Calculated properties

crystal & system & method & C z-coordinate relative to the top atoms of the clean slab (positive towards vacuum) [Å] & closest carbon–silicon contact distance [Å] & closest carbon–titanium contact distance [Å] & C Bader charge [e] \\
\hline
Si/Ti-terminated TiSi(210) with C in a subsurface interstitial position & axes b < c < a, 1.0 C atoms/nm², most stable site 2.15 to 4.3 Å deep & rev-vdW-DF2 & -4.31 & 1.93 & 2.03 & -2.13 \\